Crystal, Symmetry, Case, Method, Result
ordered Mg0.25Cd0.75Te, No. 121, -, PET-MAD-S 1.6 (machine-learned potential), formation energy per atom -0.7 eV/atom
K2NiF4-type VSr2O4, -, +3% biaxial strain in the (001) plane, rMS-RPBEl, DOS within ~0.2 eV of E_F 0.280 states/eV per atom; spin polarisation of the electronic states near the Fermi level 100 %; highest spin moment of any atom 0.975 μB; total energy per atom referenced to zero strain 5.546 meV/atom; average of the two in-plane principal stresses (tension taken as positive) 0.523 GPa